Ta-W-Zn compound Ta5W4Zn (space group P4/mmm) by HSE => calculated electronic band gap 0.0 eV
Rb2CaBr4 (rubidium calcium bromide) (space group C2/m), (1 0 0) facet, 12.2 Å thick layer by r2SCAN+rVV10+SOC => ionization potential 6.1 eV
Mg2Sc2Ir4B (magnesium scandium iridium boride) (space group I4/mmm) by AM05 => DOS within ~0.4 eV of E_F 0.280 states/eV per atom
BaPt2In (space group R-3m), (11-20) surface, 4.6 Å film by SevenNet-0 (machine-learned potential) => surface energy σ 0.7 J/m²